polar orthorhombic HfO₂ with Ce substituting for 3.12% of the cations, no applied stress, one quasirandom Hf₃₁CeO₆₄ supercell, lowest-energy route found for polarity inversion of 32 f.u., path unconstrained | r2SCAN+rVV10 (remark: not checked against measurements) | ferroelectric switching energy barrier 61.5 meV per formula unit
Ta2Si (I4/mcm), r2SCAN structure | DFT (PBEsol) | mean Fermi velocity vF 4.12 ×10⁵ m/s
benzotriazole adsorbed on bare NiSi(010), in the setting Pnma, whose b is the shortest axis, molecular adsorption, coverage 0.89 nm⁻² | rev-vdW-DF2 (remark: may include a relaxation of the slab itself; the thin slab distorts; the surface is metastable, as it has a lower form) | shortest N_ads–Si_surf bond distance 1.82 Å
single gas-phase pair of neutral B and Mg atoms, lowest-lying state found, measured from the free-atom dissociation limit | scalar-relativistic MP2 (remark: not checked against measurements) | potential energy of interaction with the atoms 0.7 Å apart 69.92 eV | potential energy of interaction with the atoms 0.8 Å apart 45.89 eV | potential energy of interaction with the atoms 0.9 Å apart 31.86 eV | potential energy of interaction with the atoms 1 Å apart 22.99 eV | potential energy of interaction with the atoms 1.1 Å apart 16.85 eV | potential energy of interaction with the atoms 1.2 Å apart 12.25 eV
Zn-Zr co-doped wurtzite GaN with 16.7% Zn and 16.7% Zr on the cation sites, no applied stress, one quasirandom Ga₃₂Zn₈Zr₈N₄₈ supercell, lowest-energy route found for polarity inversion of 48 f.u., path unconstrained | r2SCAN+rVV10 (remark: not checked against measurements) | ferroelectric switching energy barrier 86.9 meV per formula unit
AlCl₃ on the mono-H-terminated diamond(100)-(2×1) surface, one H per dimer atom, molecular adsorption, coverage 0.99 nm⁻² | r2SCAN+rVV10 | substrate deformation energy E_def,sub 0.01 eV | energy cost of distorting the adsorbate from its free geometry to its adsorbed geometry 0.07 eV | ΔE_int of the deformed adsorbate and slab -0.55 eV | nonlocal dispersion contribution to the adsorption energy -0.32 eV | ΔZPE of adsorption 0.01 eV | maximum adsorbate vibrational wavenumber (harmonic approximation) 605 cm⁻¹
substitutional fluorine impurity (F_O) in amorphous In-Ga-Zn-O of composition In:Ga:Zn = 1:2:1, fourfold oxygen site, bonds before substitution 1.84 and 1.93 Å to Ga, 2.10 Å to In and 2.30 Å to Zn, εF at the CBM, ½F₂ and ½O₂ as references | HSE06 (relaxed in HSE06) (remark: a learned potential made the glass; not checked against measurements; one site in one model) | energy required to form the defect in charge state +1 -0.40 eV | energy required to form the defect in charge state -1 0.15 eV
silicon adatom on tungsten (110) | RPBE (remark: not checked against measurements) | adatom adsorption energy E_ads (gas-phase atom as zero, negative if bound) -5.328 eV
α-cristobalite SiO₂(101) with single silanols (one OH per surface Si) at 4.9 per nm², reaction O-Zr(C5H5)(NMe2)2* + H → O-Zr(C5H5)(NMe2)* + HNMe2 (ligand's removal by a hydrogen atom; following O-H* + ZrCp(NMe2)3 → O-Zr(C5H5)(NMe2)2* + HNMe2; the grafted Zr is bonded to one O of the surface), 1.63 nm² slab cell | r2SCAN+rVV10 (remark: other bonds change too) | zero-point vibrational contribution to the energy of reaction, from isolated reactants to isolated products 0.28 eV
alpha-alumina, point defect Rh(Al), net spin moment: 2 μB for charge -2, 1 μB for charge -3 | r2SCAN meta-GGA (remark: one charge is never the lowest (negative U); one vibration describes it poorly; such values missed their lab check) | S (q = -2, from the q = -3 geometry) 80 | effective phonon energy ħΩ in charge state -2, along the -2/-3 configuration coordinate 32 meV | effective phonon energy ħΩ in charge state -3, along the -2/-3 configuration coordinate 42 meV | full width at half maximum of the emission band at 0 K for hole capture at charge -3 0.59 eV
clean p(2×2)-reconstructed Si(100) surface with asymmetric (buckled) dimers after uptake of 5.1 HBr/nm², reaction HBr(g) → HBr(surface, split or whole), lateral cell area of 1.18 nm² | rev-vdW-DF2//r2SCAN+rVV10 (remark: r2SCAN+rVV10 missed its lab check on metals; a rebuilt layer, which a real surface needn't reach) | mean reaction energy between zero coverage and this coverage -2.14 eV | avg. reaction energy, initial coverage 3.4 nm⁻², final coverage as stated -0.81 eV
oxygen vacancy in low-density amorphous InGaZnO₄ (5.53 g/cm³), independent structural model 5 with 168 atoms | HISS + transition-state theory with r2SCAN prefactors (remark: a learned potential made the glass; not checked against measurements; corrected for the glass's own relaxation) | log10 of the defect diffusion coefficient in cm²/s for charge state +2 at 100 °C -25.0 | log10 of the defect diffusion coefficient in cm²/s for charge state +2 at 200 °C -19.8 | log10 of the defect diffusion coefficient in cm²/s for charge state +2 at 300 °C -16.4 | log10 of the defect diffusion coefficient in cm²/s for charge state +2 at 400 °C -14.1
zincblende zinc telluride, point defect Cuᵢ | r2SCAN+rVV10 with HSE06 band edges (remark: a lower state may be missing; the guest may have taken a host atom's site; a further charge may be stable) | lowest stable charge state q -1 e
amorphous oxide of In and Zn in the atomic ratio 1:3, O atom (of a hydroxyl; neighbours Zn at 2.09 Å (which has 4 O), In at 2.24 Å (6 O), In at 2.26 Å (6 O); H at 0.976 Å; 0.98 Å from the defect) at interstitial H (charge -1; as a hydroxyl; nearest metals Zn at 2.2 Å, Zn at 2.3 Å, In at 2.5 Å, In at 2.6 Å and In at 2.6 Å) | LAK ΔSCF on r2SCAN geometries (remark: a learned potential made the glass; it may ionize in a larger cell; metals trap two of the electrons, and in HSE06 such forms are almost never as stable as charge +1; includes a lasting rearrangement of the glass; without the cell's charged background, about 0.2 eV higher per unit of positive charge) | ΔEB(O 1s) with respect to the pristine-film O average 1.01 eV
lanthanum-doped wurtzite AlN (8.33% of cation sites), (0001) film, biaxial strain ε = +1%, one quasi-random cation arrangement in an Al₄₄La₄N₄₈ cell | r2SCAN+rVV10 (remark: this method missed its lab check) | ε∞ perpendicular to c 4.69 | εzz^∞ (z ∥ c) 4.82
an O vacancy with 2 N in place of 2 O beside it near the interface of amorphous HfO2 on amorphous In2O3, 2.4 Å into the amorphous In2O3 from interface 1 | HSE06 hybrid DFT (remark: one site in one model; this method missed its lab check) | isotropic hyperfine coupling constant A_iso of the 14N nucleus with the most spin density, charge state +1 35.0 MHz